First-principles data

HSE06 run on CdZn2Te3 (Cc) finished: largest eigenvalue of the κ_l tensor at room temperature (HSE06 + BTE) = 6.81 W m-1 K-1
HSE06 run on Cu₂ZnGeTe₂S₂ (C2) finished: calculated E_g (direct) = 1.02 eV, bandgap calculated with spin–orbit coupling (SOC) = 0.92 eV
r2SCAN+rVV10 run on TlEr3Te2 (Immm), (001) surface finished: surface energy per unit area = 0.91 J/m2
r2SCAN run on MgZr₂Ag (P4mm) finished: bulk modulus K = 78 GPa
ensemble Monte Carlo (on r2SCAN's valleys corrected by HSE06) run on BiSnO₂Cl (I4mm) finished: relative decrease in electron velocity between the peak-velocity field and twice that field = 38 %, maximum electron drift velocity = 1.71 10⁷ cm/s, E-field to attain 90% of max. electron velocity = 180 kV/cm, longitudinal electron mobility (∥ E, Monte Carlo) = 160 cm²/Vs, electron peak-velocity field = 250 kV/cm, electron ⟨E⟩ at 100 kV/cm = 0.063 eV
r2SCAN+rVV10 run on Ag₂SiTe₂Se (Cmc2₁), (010) surface finished: surface energy per unit area = 0.31 J/m2
r2SCAN run on rhodium diantimonide (P2₁/c) finished: quadrupolar coupling at the ¹²¹Sb nucleus = 9.46 mm/s
HSE06 run on ordered Mg₀.₆Hg₀.₄Se (C2) finished: calculated bandgap = 1.99 eV
r2SCAN run on Heusler Co₂TiGa finished: calculated bandgap = 0.00 eV
r2SCAN+rVV10 run on BaAg (Pnma), (001) surface finished: surface energy per unit area = 0.57 J/m2
perturbation theory (r2SCAN) run on YSb₃Te₆ (P2₁/m) finished: optical dielectric constant (AMSET input) = 18.3
r2SCAN's bands fitted to HSE06's (with spin-orbit coupling) run on Cu2ZnSiTeS3 (Cm) finished: bandgap of the input band structure (HSE06 with SOC) = 1.85 eV
r2SCAN run on Nb₃Te₂ (I4/mmm) finished: formation energy from the elements = -0.41 eV atom⁻¹
Meep, on r2SCAN with the gap of HSE06 run on lithium metasilicate (Cmc2₁) finished: metalens zone efficiency at 365 nm = 21.6 %
HSE06 with spin-orbit coupling where it matters, at 300 K run on CaCdO₂ (P4/mmm) finished: m*_DOS,h (HSE06) = 2.59 m_0
r2SCAN run on NaHgIn (Pnma), (100) surface finished: WF = 2.96 eV